GaIn2AsS3 (space group P3m1) by HSE06+D3 -> computed energy gap 1.60 eV
Cu2Mg2Hg3CdGa2Te10 (space group C2) by hybrid DFT (HSE06) -> computed energy gap 1.11 eV